Task: estimate the ωB97M-V/C-PCM//B3LYP-D4 result for silicon–hydrogen bond scission in Si(OH)2F-H on reaction with OH⁻ under aqueous conditions (explicit solvation by 3 further H2O, 1 mol dm⁻³ etchant, by an associative mechanism) (remark: this method missed its lab check).
Answer: complexation free energy at 25 °C (reactant complex minus separated reactants) -26.3 kJ mol⁻¹, activation free energy from the separated reactants to the first transition state (Si–O bond formation) at 25 °C 13.8 kJ mol⁻¹, free energy of intermediate 1 (adduct) at 25 °C with respect to the separated reactants -26.2 kJ mol⁻¹, ΔG(isolated reactants → transition state 2) for cleavage of the Si–H bond at 25 °C 20.1 kJ mol⁻¹, relative Gibbs energy ΔG of INT2 (bond cleaved, incoming group bound to the central atom, 25 °C, separated reactants as zero) -7.7 kJ mol⁻¹ and relative free energy of the product complex (PC) at 25 °C, with the sum of the isolated reactants set to zero -111.9 kJ mol⁻¹

Task: estimate the r2SCAN-D4/SMD//B3LYP-D4 result for the Hf(OH)3-OSi(OH)3 + OH⁻ reaction in water (Hf–O bond breaking, Hf silicate cluster model) (hydrolytic pathway, 1 M etchant, 3 added explicit waters) (remark: this method missed its lab check; includes the metal's uptake of water; the metal may hold too few waters; forms with a further bridge, which can be much lower, were left out).
Answer: complexation free energy at 25 °C (reactant complex minus separated reactants) -87.7 kJ mol⁻¹, Gibbs free energy of activation for Hf–O bond cleavage at 25 °C relative to the separated reactants -41.0 kJ mol⁻¹ and relative free energy of the product complex (PC) at 25 °C, with the sum of the isolated reactants set to zero -71.3 kJ mol⁻¹

Task: estimate the PBE0-D3(BJ)/SMD//B3LYP-D4 result for nucleophilic cleavage of the Si–O bond in Si(OH)F2-OH by aqueous F⁻ (explicit solvation by 3 further H2O, 1 mol dm⁻³ etchant, by an associative mechanism) (remark: this method missed its lab check).
Answer: complexation free energy at 25 °C (reactant complex minus separated reactants) -1.0 kJ mol⁻¹, activation free energy from the separated reactants to the first transition state (Si–F bond formation) at 25 °C 20.7 kJ mol⁻¹, free energy of intermediate 1 (adduct) at 25 °C with respect to the separated reactants -9.4 kJ mol⁻¹, G_rel(TS2) at 25 °C (Si–O bond making, isolated reactants = 0) 32.7 kJ mol⁻¹, free energy of intermediate 2 (an adduct) with respect to the isolated reactants at 25 °C 30.7 kJ mol⁻¹ and free energy of the third transition state (2 hydrogen transfers) relative to the isolated reactants at 25 °C 54.0 kJ mol⁻¹

Q: What does r2SCAN-D4/SMD//B3LYP-D4 give for the aqueous cleavage of the Si-O bond of Si(C(CH3)3)(OH)2-OSiH3 (a cluster model of a low-k film or a silane's monolayer) by OH⁻ (explicit solvation by 3 further H2O, 1 mol dm⁻³ etchant, by an associative mechanism) (remark: this method missed its lab check)?
A: The complexation free energy at 25 °C (reactant complex minus separated reactants) is -18.2 kJ mol⁻¹, the activation free energy from the separated reactants to the first transition state (Si–O bond formation) at 25 °C is 57.8 kJ mol⁻¹, the Gibbs energy of the addition intermediate at 25 °C measured from the isolated reactants is 38.6 kJ mol⁻¹, the ΔG(isolated reactants → transition state 2) for cleavage of the Si–O bond at 25 °C is 50.0 kJ mol⁻¹ and the relative free energy of the product complex (PC) at 25 °C, with the sum of the isolated reactants set to zero is -17.6 kJ mol⁻¹.

Q: What does LC-ωPBE-D3(BJ)/SMD//B3LYP-D4 give for HF-promoted Si–N hydrolysis of the silicon nitride model cluster Si(OH)3-N(SiH3)2 in water (explicit solvation by 3 further H2O, 1 mol dm⁻³ etchant, by an associative mechanism) (remark: this method missed its lab check)?
A: The complexation free energy at 25 °C (reactant complex minus separated reactants) is 22.9 kJ mol⁻¹, the activation free energy from the separated reactants to the first transition state (Si–O bond formation) at 25 °C is 84.6 kJ mol⁻¹, the Gibbs energy of the addition intermediate at 25 °C measured from the isolated reactants is 59.0 kJ mol⁻¹ and the relative free energy of the product complex (PC) at 25 °C, with the sum of the isolated reactants set to zero is 4.4 kJ mol⁻¹.

Task: estimate the ωB97M-V/SMD//B3LYP-D4 result for the aqueous oxidation of the Si-H bond of Si(SiH3)3-H (a cluster model of silicon) by H2O2 with HF (3 additional explicit water molecules, 1 M preassociated etchant, single-step oxidation) (remark: this method missed its lab check).
Answer: complexation free energy at 25 °C (reactant complex minus separated reactants) 24.8 kJ mol⁻¹ and relative free energy of the product complex (PC) at 25 °C, with the sum of the isolated reactants set to zero -380.2 kJ mol⁻¹

Task: estimate the ωB97M-V/C-PCM//B3LYP-D4 result for the aqueous cleavage of the Si-O bond of Si(OSiH3)(OH)F-OSiH3 (a cluster model of SiO2) by H3PO4 (3 further explicit waters, etchant at 1 mol/L, associative path) (remark: this method missed its lab check).
Answer: complexation free energy at 25 °C (reactant complex minus separated reactants) 13.2 kJ mol⁻¹, free energy of intermediate 1 (adduct) at 25 °C with respect to the separated reactants 42.7 kJ mol⁻¹, G(TS2) − G(separated reactants) for H transfer at 25 °C 58.7 kJ mol⁻¹, free energy of intermediate 2 (an adduct) with respect to the isolated reactants at 25 °C 54.9 kJ mol⁻¹, Gibbs energy ΔG of the Si–O bond-breaking transition state TS3 at 25 °C referenced to infinitely separated reactants 56.8 kJ mol⁻¹ and relative free energy of the product complex (PC) at 25 °C, with the sum of the isolated reactants set to zero 27.3 kJ mol⁻¹

Task: estimate the ωB97M-V/SMD//B3LYP-D4 result for water-induced Si–N bond scission in aqueous Si(NH2)3-NHBH2 (a molecular model of SiBN) (associative pathway in pure water, 3 extra explicit H2O) (remark: this method missed its lab check).
Answer: complexation free energy at 25 °C (reactant complex minus separated reactants) 14.7 kJ mol⁻¹, activation free energy from the separated reactants to the first transition state (Si–O bond formation) at 25 °C 78.4 kJ mol⁻¹, free energy of intermediate 1 (adduct) at 25 °C with respect to the separated reactants -9.2 kJ mol⁻¹, ΔG‡ of TS2 (Si–O bond making with H transfer, 25 °C) measured from the separated reactants 73.0 kJ mol⁻¹, free energy of intermediate 2 (an adduct) with respect to the isolated reactants at 25 °C -9.9 kJ mol⁻¹ and TS3 free energy vs. free reactants (H transfer with Si-N bond rupture, 25 °C) 67.5 kJ mol⁻¹

Task: estimate the PBE0-D3(BJ)/SMD//B3LYP-D4 result for the aqueous cleavage of the Zn-O bond of Zn(OH)(H2O)2-OSn(OH)3 (a cluster model of an oxide of In, Ga, Zn or Sn, such as IGZO or ITO) by HCl (3 further explicit waters, etchant at 1 mol/L, its parts already together, a path on which the metal first binds the new group) (remark: this method missed its lab check; includes the metal's uptake of water; the metal may hold too few waters; forms with a further bridge, which can be much lower, were left out).
Answer: complexation free energy at 25 °C (reactant complex minus separated reactants) -113.5 kJ mol⁻¹, activation free energy from the separated reactants to the first transition state (Zn–Cl bond formation) at 25 °C -107.5 kJ mol⁻¹, free energy at 25 °C of the intermediate with the bond unbroken and a new non-aqua ligand on the metal centre, relative to the isolated reactants -145.5 kJ mol⁻¹, ΔG(isolated reactants → transition state 2) for cleavage of the Zn–O bond at 25 °C -118.6 kJ mol⁻¹ and relative free energy of the product complex (PC) at 25 °C, with the sum of the isolated reactants set to zero -140.6 kJ mol⁻¹

Q: What does ωB97M-V/SMD//B3LYP-D4 give for the aqueous cleavage of the Si-O bond of Si(OH)-O at a corner of the cage Si4O6, whose other corners bear H (a cluster model of SiO2) by water (3 further explicit waters, in pure water, associative path) (remark: this method missed its lab check)?
A: The complexation free energy at 25 °C (reactant complex minus separated reactants) is 14.5 kJ mol⁻¹, the activation free energy from the separated reactants to the first transition state (Si–O bond formation) at 25 °C is 36.0 kJ mol⁻¹, the free energy of intermediate 1 (adduct) at 25 °C with respect to the separated reactants is 26.8 kJ mol⁻¹, the free energy of intermediate 2 (an adduct) with respect to the isolated reactants at 25 °C is 47.2 kJ mol⁻¹, the TS3 free energy vs. free reactants (H transfer with Si-O bond rupture, 25 °C) is 62.5 kJ mol⁻¹ and the relative free energy of the product complex (PC) at 25 °C, with the sum of the isolated reactants set to zero is -57.2 kJ mol⁻¹.

Task: estimate the PBE0-D3(BJ)/SMD//B3LYP-D4 result for the aqueous cleavage of the Si-O bond of Si(OH)2-O in the ring Si(OH)2O(Si(OH)2O) (a cluster model of strained SiO2) by F⁻ (explicit solvation by 3 further H2O, 1 mol dm⁻³ etchant, by an associative mechanism) (remark: this method missed its lab check).
Answer: complexation free energy at 25 °C (reactant complex minus separated reactants) -8.3 kJ mol⁻¹, activation free energy from the separated reactants to the first transition state (Si–F bond formation) at 25 °C 21.2 kJ mol⁻¹, Gibbs energy of the addition intermediate at 25 °C measured from the isolated reactants -37.9 kJ mol⁻¹, ΔG(isolated reactants → transition state 2) for cleavage of the Si–O bond at 25 °C -31.5 kJ mol⁻¹ and relative free energy of the product complex (PC) at 25 °C, with the sum of the isolated reactants set to zero -72.4 kJ mol⁻¹

Task: estimate the DLPNO-CCSD(T)/CBS//B3LYP-D4 plus ωB97M-V/SMD solvation result for Si–Si bond scission by OH⁻ in water for the silicon model cluster Si(OH)3–SiH3 (no further explicit waters, etchant at 1 mol/L, associative path) (remark: this method missed its lab check; with so few waters the separated reactants lie too high, so the etchant seems too reactive).
Answer: complexation free energy at 25 °C (reactant complex minus separated reactants) -56.9 kJ mol⁻¹, activation free energy from the separated reactants to the first transition state (Si–O bond formation) at 25 °C 0.7 kJ mol⁻¹, free energy of intermediate 1 (adduct) at 25 °C with respect to the separated reactants -36.7 kJ mol⁻¹, relative Gibbs energy ΔG of INT2 (bond cleaved, incoming group bound to the central atom, 25 °C, separated reactants as zero) -74.1 kJ mol⁻¹, G_rel of the 3rd TS (H transfer, T = 25 °C, zero at separated reactants) -63.2 kJ mol⁻¹ and relative free energy of the product complex (PC) at 25 °C, with the sum of the isolated reactants set to zero -148.0 kJ mol⁻¹